First-principles data

Q: What does PET-OMat-S (machine-learned potential) give for Ta3Zr2NbN3 (Cm)?
A: The volume is 14 Å³ per atom.

Task: estimate the DFT-PBEsol result for Lu₂YSc₃O₉ (lutetium yttrium scandium oxide) (P3m1, No. 156).
Answer: volume 12 Å³ per atom

Q: What does DFT (r2SCAN) give for BaSrTi2O6 (P4/mmm) (-1.5% biaxial strain in the (110) plane)?
A: The mean electron mass is 0.61 electron masses.

Q: What does DFT-PBE give for ordered In₀.₂Al₀.₈N (R-3m, No. 166) (remark: doubtful: it includes the strain energy of another functional's geometry)?
A: The energy of formation is -0.8 eV per atom.

Task: estimate the DFT-PBEsol result for KSc₃VP₄ (potassium scandium vanadium phosphide) (P-43m, No. 215) (biaxially strained by -2.4% in the (001) plane).
Answer: density of states within about 0.2 eV of the Fermi level 1.048 states/eV per atom, energy relative to the unstrained cell 5.525 meV/atom and mean in-plane stress, positive in tension -1.456 GPa

Q: What does DFT-PBE give for Na₂TaSbO₆ (R-3, No. 148)?
A: The lowest optical phonon at the zone centre (negative if imaginary) is 80.32 cm⁻¹.

Q: What does DFT-PBE give for Ni₃Cu₃Sn₂ intermetallic (Pm, No. 6) (biaxially strained by -3% in the (001) plane)?
A: The volume is 13 Å³ per atom.

Task: estimate the DFT (LDA) result for ordered Ge₂.₅Si₀.₅N₄ (I-4, No. 82) (remark: without LO-TO splitting).
Answer: top optical phonon 882 cm⁻¹